{"compound": "Zn3Cd2S4Se", "space_group": "R3m, No. 160", "system": "-3.6% biaxial strain in (0001), no Poisson relaxation", "method": "GGA-PBE", "mean electron effective mass [m_e]": 0.13}
{"compound": "Al3B5N8", "space_group": "Pmm2, No. 25", "system": "at a pressure of 3 GPa", "method": "rev-vdW-DF2", "remark": "doubtful", "mean electron effective mass [m_e]": 0.83}